Calculated properties

r2SCAN gives the (110) face of orthorhombic Sc2Cu2Sn [Cmmm] (d_slab = 11.9 Å) an average nearest-neighbor distance ⟨dNN⟩ of 2.576 angstrom, a height difference between the highest and lowest nuclei in the film of 10.22 angstrom and a minimum atomic pair distance r_min of 2.409 angstrom. GAM gives Ba4CuPt7 [Cmm2] (close pair) (remark: doubtful: it includes the strain energy of another functional's geometry) a defect pairing energy (negative when pairing is favourable) of 0.092 eV. HSE06 gives the (0001) face of rhombohedral PtAg [R-3m] (d_slab = 9.4 Å) (remark: doubtful: it includes the strain energy of another functional's geometry) a surface formation energy of 0.90 J/m^2. r2SCAN gives the point defect Sr_Rb in tetragonal RbAgC2 [P4/mmm] (site fraction 1/8) an a of 4.409 angstrom, a lattice parameter c of 5.280 angstrom, a mean distance between the dopant and its 8 nearest neighbours of 2.900 angstrom and an atomic volume change ΔΩ/Ω0 of -4.104 %. r²SCAN+SOC predicts that the point defect Y_Ti (8-fold site) in hexagonal Ti5Si3 (site fraction 1/20) has a density of states within about 0.4 eV of the Fermi energy of 0.671 states/eV per atom. vdW-DF2 gives the (010) surface of TaIr5 [Cmmm] (5.8 Å film) a surface formation energy of 1.91 J/m^2. r2SCAN predicts that the (110) face of cubic IrNiSi [F-43m] (d_slab = 3.8 Å) has an average nearest-neighbor distance ⟨dNN⟩ of 2.322 angstrom, a height difference between the highest and lowest nuclei in the film of 1.971 angstrom and a minimum atomic pair distance r_min of 2.314 angstrom. PET-MAD-S 1.6 (machine-learned potential) predicts that the (110) face of tetragonal MgPd5Al4 [P4/mmm] (d_slab = 8.6 Å) has a surface formation energy of 1.32 J/m^2.